Simulation summary

compound; system; theory; remark; result
methylated amorphous SiO2 (a model of SiOCH), with 2.8 Si-CH3 and 1.4 OH per nm²; reaction O-H* + GeCl4 → O-GeCl3* + HCl, 1.45 nm² cell, gas at 10 Pa; transition-state theory on rev-vdW-DF2//r²SCAN+rVV10; "this method missed its lab check on sticking probabilities; one patch of a glass that a learned potential made; the slab may have a lower form"; "log10 of net reaction events per site per second at 150 °C, disregarding competing reactions -7.8; log10 of net reaction events per site per second at 250 °C, disregarding competing reactions -6.4; log10 of net reaction events per site per second at 350 °C, disregarding competing reactions -5.5; log10 of net reaction events per site per second at 450 °C, disregarding competing reactions -4.7"
bare W(110); "reaction [C4H10N]* + MoCl5 → Cl* + [C4H10N]MoCl4 at a full inhibitor layer of butylamine (bound by BuNH2 → C4H10N* + ½ H2; 6.1 per nm²), 1.48 nm² cell, gas at 10 Pa"; transition-state theory on rev-vdW-DF2//r²SCAN+rVV10; "not checked against measurements; each molecule is taken to wait as the bound ion; from a constrained structure, not a true saddle; other bonds change too; the adsorbed precursor is ionized, so this holds only at about one per cell; the top may be a constrained point on the way into the layer; with estimated vibrations"; "log10 of net reaction events per site per second at 250 °C, disregarding competing reactions -8.9; log10 of net reaction events per site per second at 400 °C, disregarding competing reactions -7.1; log10 of net reaction events per site per second at 550 °C, disregarding competing reactions -6.0"
Ru (0001), bare; "reaction Hacac → acac* + H* (by O-H scission; Hacac = acetylacetone (enol)), surface cell area 1.01 nm², p = 10 Pa"; transition-state theory on r²SCAN+rVV10; "this method missed its lab check on sticking probabilities; assumes that the H is carried off; with estimated vibrations"; "log10 of net reaction events per site per second at 150 °C, disregarding competing reactions 1.5; log10 of net reaction events per site per second at 250 °C, disregarding competing reactions 3.6; log10 of net reaction events per site per second at 350 °C, disregarding competing reactions 4.3; log10 of net reaction events per site per second at 450 °C, disregarding competing reactions 4.3"
clean C54-TiSi2(001); "reaction [C4H9S]* + MoCl5 → Cl* + [C4H9S]MoCl4 at a full inhibitor layer of butanethiol (bound by BuSH → C4H9S* + H*; 5.1 per nm²), less one molecule per cell,, surface cell area 1.57 nm², p = 10 Pa"; transition-state theory on rev-vdW-DF2//r²SCAN+rVV10; "not checked against measurements; no saddle was found; the products lie above the transition state; the slab has a lower form; with estimated vibrations"; "log10 of net reaction events per site per second at 250 °C, disregarding competing reactions 1.6; log10 of net reaction events per site per second at 400 °C, disregarding competing reactions 3.7; log10 of net reaction events per site per second at 550 °C, disregarding competing reactions 3.9"
amorphous Al2O3 with 7.2 OH per nm²; "reaction [C2H3O2]* + MoOCl4 → Cl* + [C2H3O2]MoOCl3* at a full inhibitor layer of acetic acid (bound by AcOH + OH* → C2H3O2* + H2O; 5.4 per nm²), 1.11 nm² cell, gas at 10 Pa"; transition-state theory on rev-vdW-DF2//r²SCAN+rVV10; "not checked against measurements; an unconfirmed saddle; one patch of a glass that a learned potential made; other bonds change too; the product can fall back, so it assumes a further step that takes 1 s; the reference layer relaxed to a lower form; the slab has a lower form; with estimated vibrations"; "log10 of net reaction events per site per second at 250 °C, disregarding competing reactions -19.8; log10 of net reaction events per site per second at 400 °C, disregarding competing reactions -18.4; log10 of net reaction events per site per second at 550 °C, disregarding competing reactions -17.5"
amorphous Si3N4 with 4.3 NH2 and 4.3 NH per nm²; "reaction N-[C4H8O]* + HfCp(NMe2)3 → N-Hf(C5H5)(NMe2)2* + [C4H8O]NMe2* (HfCp(NMe2)3 = (cyclopentadienyl)tris(dimethylamido)hafnium) at a full inhibitor layer of butanal (bound by butanal → C4H8O*; 0.9 per nm²), 1.16 nm² cell, gas at 10 Pa"; transition-state theory on HSE06-D3(BJ)//r²SCAN+rVV10; "not checked against measurements; a structure isn't fully relaxed; from a constrained structure, not a true saddle; its edge-sharing tetrahedra may be unusually reactive; one patch of a glass that a learned potential made; the final products' energy is unknown; the slab has a lower form; with estimated vibrations"; "log10 of net reaction events per site per second at 150 °C, disregarding competing reactions -60.6; log10 of net reaction events per site per second at 250 °C, disregarding competing reactions -49.8; log10 of net reaction events per site per second at 350 °C, disregarding competing reactions -42.5"
TiN (100), bare; "reaction MoCp2H2 → MoH2(C5H5)* + C5H5* (MoCp2H2 = bis(cyclopentadienyl)dihydridomolybdenum) at a full inhibitor layer of aniline (bound by aniline → C6H6N* + ½ H2; 4.5 per nm²), surface cell area 1.78 nm², p = 10 Pa"; transition-state theory on rev-vdW-DF2//r²SCAN+rVV10; "not checked against measurements; from a constrained structure, not a true saddle; its electronic state is in doubt; the final products' energy is unknown; the inhibitors move aside, over an unknown barrier; with estimated vibrations"; "log10 of net reaction events per site per second at 150 °C, disregarding competing reactions -50.9; log10 of net reaction events per site per second at 250 °C, disregarding competing reactions -41.3; log10 of net reaction events per site per second at 350 °C, disregarding competing reactions -34.8"
Mo (110), bare; "reaction Si(OH)(OtBu)3 → C12H27O4Si* + H* (by O-H scission; Si(OH)(OtBu)3 = tris(tert-butoxy)(hydroxy)silane), surface cell area 1.12 nm², p = 10 Pa"; transition-state theory on rev-vdW-DF2//r²SCAN+rVV10; "this method missed its lab check on sticking probabilities; crowded by its periodic images; the adsorbed molecule has a nearly broken bond; with estimated vibrations"; "log10 of net reaction events per site per second at 150 °C, disregarding competing reactions 4.2; log10 of net reaction events per site per second at 250 °C, disregarding competing reactions 4.2; log10 of net reaction events per site per second at 350 °C, disregarding competing reactions 4.1; log10 of net reaction events per site per second at 450 °C, disregarding competing reactions 4.1"
a-HfO2 with a surface OH coverage of 6.7 per nm²; "reaction HfCl4 → HfCl3* + Cl* at a full inhibitor layer of butylphosphonic acid (bound by BuPO3H2 + OH* → PC4H10O3* + H2O; 3.3 per nm²), less one molecule per cell,, surface cell area 1.19 nm², p = 10 Pa"; transition-state theory on rev-vdW-DF2//r²SCAN+rVV10; "not checked against measurements; an unconfirmed saddle; one patch of a glass that a learned potential made; the product can fall back, so it assumes a further step that takes 1 s; with estimated vibrations"; "log10 of net reaction events per site per second at 150 °C, disregarding competing reactions 0.2; log10 of net reaction events per site per second at 250 °C, disregarding competing reactions 0.2; log10 of net reaction events per site per second at 350 °C, disregarding competing reactions -1.6"
amorphous WO3 with 4.1 OH per nm² (a model of tungsten's native oxide); "reaction MoCl5 → MoCl4* + Cl* at a full inhibitor layer of butanethiol (bound by BuSH + OH* → C4H9S* + H2O; 4.1 per nm²), 1.46 nm² cell, gas at 10 Pa"; transition-state theory on HSE06-D3(BJ)//r²SCAN+rVV10; "not checked against measurements; from a constrained structure, not a true saddle; one patch of a glass that a learned potential made; the product can fall back, so it assumes a further step that takes 1 s; with estimated vibrations"; "log10 of net reaction events per site per second at 250 °C, disregarding competing reactions -1.8; log10 of net reaction events per site per second at 400 °C, disregarding competing reactions -4.4; log10 of net reaction events per site per second at 550 °C, disregarding competing reactions -6.0"
Cu (111), bare; "reaction HfCp(NMe2)3 → Hf(C5H5)(NMe2)2* + NMe2* (HfCp(NMe2)3 = (cyclopentadienyl)tris(dimethylamido)hafnium) at a full inhibitor layer of diethyl sulfide (bound by Et2S → C4H9S* + ½ H2; 2.7 per nm²), less one molecule per cell,, surface cell area 1.48 nm², p = 10 Pa"; transition-state theory on optB88-vdW//r²SCAN+rVV10; "not checked against measurements; an unconfirmed saddle; the inhibitors move aside, over an unknown barrier; the product can fall back, so it assumes a further step that takes 1 s; with estimated vibrations"; "log10 of net reaction events per site per second at 150 °C, disregarding competing reactions -21.5; log10 of net reaction events per site per second at 250 °C, disregarding competing reactions -20.7; log10 of net reaction events per site per second at 350 °C, disregarding competing reactions -20.1"
a-TiO2 with a surface OH coverage of 4.1 per nm²; reaction O-H* + HfCp(OMe)3 → O-Hf(C5H5)(OMe)2* + MeOH (HfCp(OMe)3 = (cyclopentadienyl)trimethoxohafnium), surface cell area 1.46 nm², p = 10 Pa; transition-state theory on ωB97M-V//r²SCAN+rVV10; "r2SCAN+rVV10 missed its lab check on sticking probabilities; one patch of a glass that a learned potential made; with estimated vibrations"; "log10 of net reaction events per site per second at 150 °C, disregarding competing reactions 3.9; log10 of net reaction events per site per second at 250 °C, disregarding competing reactions 4.1; log10 of net reaction events per site per second at 350 °C, disregarding competing reactions 4.1; log10 of net reaction events per site per second at 450 °C, disregarding competing reactions 4.0"
bare Si(100), with buckled dimers (p(2×2)); reaction SnCl4 → SnCl3* + Cl*, 1.18 nm² cell, gas at 10 Pa; transition-state theory on HSE06-D3(BJ)//r²SCAN+rVV10; "r2SCAN+rVV10 missed its lab check on sticking probabilities; a lower, reacted state exists; an upper limit; no saddle was found"; "log10 of net reaction events per site per second at 150 °C, disregarding competing reactions 4.2; log10 of net reaction events per site per second at 250 °C, disregarding competing reactions 4.2; log10 of net reaction events per site per second at 350 °C, disregarding competing reactions 4.1; log10 of net reaction events per site per second at 450 °C, disregarding competing reactions 4.1"
hydroxylated monoclinic ZrO2(-111), with 4.5 bridging OH per nm²; "reaction O-H* + Ru(tmm)(CO)3 → O-Ru(CO)3(tmm·H)* (Ru(tmm)(CO)3 = tricarbonyl(trimethylenemethane)ruthenium) at a full inhibitor layer of butanethiol (bound by BuSH + OH* → C4H9S* + H2O; 3.0 per nm²), less one molecule per cell,, 1.33 nm² cell, gas at 10 Pa"; transition-state theory on optB88-vdW//r²SCAN+rVV10; "not checked against measurements; an unconfirmed saddle; other bonds change too; the product can fall back, so it assumes a further step that takes 1 s; with estimated vibrations"; "log10 of net reaction events per site per second at 150 °C, disregarding competing reactions -8.8; log10 of net reaction events per site per second at 250 °C, disregarding competing reactions -9.7; log10 of net reaction events per site per second at 350 °C, disregarding competing reactions -10.3"